Formula	Case	Theory	Remark	Absolute IR intensity A per cell (E-field perpendicular to the surface) [km/mol]
OH-terminated α-cristobalite SiO2(101) with 4.9 single Si-OH groups per nm²	band of the O-H stretch of weakly hydrogen-bonded OH bonded to Si (3 modes per cell) at the reacting site after the step O-SiMe3* + Si2Cl6 → O-Si(SiCl3)Cl2* + SiMe3Cl (earlier: SiMe3(NMe2) binds at O-H and loses NMe2 as HNMe2; SiCl3 = trichlorosilyl), A_cell = 1.6 nm²	rev-vdW-DF2	not checked against measurements; the product may have lower forms	110